Computed values

According to r2SCAN+rVV10, In substituting for Ag (7-fold site) in LaAg8Te6 (R-3) (1 in 16) has a ΔE_sub of -0.7 eV.
According to HSE06 hybrid DFT, a Te atom occupying a Zn lattice site (site 1 of 2) in zinc orthovanadate (#64) (sublattice concentration 1/6) (remark: doubtful: it includes the strain energy of another functional's geometry) has a ΔE_sub of 4.1 eV.
At the SevenNet-l3i5 (machine-learned potential) level, a P atom occupying a S lattice site (next to 2 Ca and 4 Sn) in CaSn3S4 (#65) (sublattice concentration 1/16) (remark: doubtful: the cells may differ in a second way, such as a distortion that only some of them made, so their differences needn't come from the stated change) shows a ΔE_sub of 0.9 eV.
At the DFT (PBEsol) level, a Te atom occupying a Sb lattice site (site 3 of 3) in Ga6PAs2Sb3 (#1) (sublattice concentration 1/6) (remark: doubtful) shows a ΔE_sub of 0.0 eV.
According to TM, a Cd atom occupying an Al lattice site (site 2 of 6) in GaAl6NP6 (#8) (sublattice concentration 1/18) (remark: doubtful: it includes the strain energy of another functional's geometry) has a ΔE_sub of 2.1 eV.
According to rev-vdW-DF2, a Nb atom occupying a Mo lattice site in Ti2WMoC3 (#1) (sublattice concentration 1/4) (remark: doubtful: it includes the strain energy of another functional's geometry) has a ΔE_sub of -0.4 eV.
According to SevenNet-0 (machine-learned potential), Te substituting for S (next to 2 Hf) in Sr2HfS4 (Pbam) (1 in 16) has a ΔE_sub of 1.0 eV.
At the r2SCAN+SOC level, a K atom occupying a Ca lattice site in CaScAuSe3 (#11) (sublattice concentration 1/4) shows a ΔE_sub of 1.7 eV.
According to r2SCAN meta-GGA, a Mg atom occupying a Ti lattice site (11-fold site) in Ti2Sn (#194) (sublattice concentration 1/24) has a ΔE_sub of 1.0 eV.
At the MACE-MPA-0 (machine-learned potential) level, Zn substituting for Mg in Sr2Mg2SiGe (P4mm) (1 in 8) shows a ΔE_sub of 0.3 eV.
At the DFT (PBEsol) level, a Sn atom occupying a Pb lattice site in PbClBr (#62) (sublattice concentration 1/8) shows a ΔE_sub of 0.4 eV.
At the r2SCAN+rVV10 level, a Mo atom occupying an Ir lattice site in Ca4IrO6 (#167) (sublattice concentration 1/4) shows a ΔE_sub of -4.2 eV.
At the r2SCAN+SOC level, a Ba atom occupying a Sr lattice site in SrY2Al9 (#166) (sublattice concentration 1/4) shows a ΔE_sub of 0.1 eV.
At the DFT (PBEsol) level, a Si atom occupying a C lattice site in TiNb2C2 (#15) (sublattice concentration 1/12) shows a ΔE_sub of 3.2 eV.
According to r2SCAN+rVV10, a Hf atom occupying a Bi lattice site in bismuth orthosilicate (#220) (sublattice concentration 1/8) has a ΔE_sub of -3.6 eV.
According to r2SCAN+D3(BJ)-ATM, a Se atom occupying a Te lattice site in stannite Cu2CdSnTe4 (sublattice concentration 1/16) has a ΔE_sub of -0.3 eV.
At the r2SCAN meta-GGA level, F substituting for O (site 2 of 2) in NaFeO2 (Pc) (1 in 16) shows a ΔE_sub of -0.2 eV.
According to DFT (PBEsol), a Co atom occupying a Ru lattice site (site 2 of 3) in V2Mn3Ru3 (#160) (sublattice concentration 1/12) (remark: doubtful) has a ΔE_sub of 0.1 eV.
According to r2SCAN+rVV10, a S atom occupying a F lattice site (4-fold site) in Rb2KMnF6 (#87) (sublattice concentration 1/18) has a ΔE_sub of 4.1 eV.
At the HSE06 hybrid DFT level, a Zn atom occupying an Ag lattice site in YAgS2 (#156) (sublattice concentration 1/9) (remark: doubtful: it includes the strain energy of another functional's geometry) shows a ΔE_sub of 1.0 eV.
At the r2SCAN meta-GGA level, a Zr atom occupying a Sc lattice site (site 1 of 3) in scandium(III) sulfide (#148) (sublattice concentration 1/12) shows a ΔE_sub of 1.2 eV.
At the HSE06 hybrid DFT level, a Zn atom occupying a Sn lattice site in LaIrSn (#157) (sublattice concentration 1/9) shows a ΔE_sub of 1.1 eV.
According to r2SCAN-L, Zn substituting for Pt (site 1 of 4) in CoPt4Ni3Si8 (Pm) (1 in 8) (remark: doubtful: it includes the strain energy of another functional's geometry) has a ΔE_sub of 2.2 eV.
At the DFT-LDA level, an O atom occupying a N lattice site (site 2 of 8) in ordered In0.125Al0.875N (#6) (sublattice concentration 1/16) (remark: doubtful: it includes the strain energy of another functional's geometry) shows a ΔE_sub of -0.1 eV.
At the rMS-RPBEl level, a Pd atom occupying a Rh lattice site in RhPtCu6 (#123) (sublattice concentration 1/4) (remark: doubtful: it includes the strain energy of another functional's geometry) shows a ΔE_sub of -0.6 eV.
At the PET-OMat-S (machine-learned potential) level, a Hf atom occupying a Ti lattice site in TiFe3C (#221) (sublattice concentration 1/8) shows a ΔE_sub of -0.1 eV.
According to HSE06 hybrid DFT, a Pt atom occupying a Ru lattice site in LaRuSi2 (#11) (sublattice concentration 1/8) has a ΔE_sub of -0.6 eV.
At the AM05 level, Te substituting for Se in Cd3S2Se (Fdd2) (1 in 4) (remark: doubtful: it includes the strain energy of another functional's geometry) shows a ΔE_sub of 0.5 eV.
According to DFT-LDA, a Cl atom occupying a Se lattice site (site 1 of 3) in ordered GaSe0.375S0.625 (#1) (sublattice concentration 1/6) (remark: doubtful: it includes the strain energy of another functional's geometry) has a ΔE_sub of 0.5 eV.
At the HSE06 hybrid DFT level, a Cd atom occupying an Au lattice site in Au4Ag (#12) (sublattice concentration 1/24) (remark: doubtful: it includes the strain energy of another functional's geometry) shows a ΔE_sub of -0.5 eV.
According to HSE06 hybrid DFT, a Ta atom occupying a Sc lattice site in ScNiZn4 (#51) (sublattice concentration 1/4) has a ΔE_sub of 1.8 eV.
At the PET-OMat-S (machine-learned potential) level, a Cu atom occupying an Ag lattice site in SrAg2GaGe (#107) (sublattice concentration 1/10) shows a ΔE_sub of 0.1 eV.